Calculated properties

Mg₅AgAuZn₅ (space group Pm), -1.5% biaxial strain in the (010) plane, other dimensions held / DFT (PBEsol) / average nearest-neighbour interatomic distance 2.739 Å / shortest center-to-vertex distance in the Zn coordination polyhedron 2.661 Å / longest Zn bond length in the first coordination shell 3.053 Å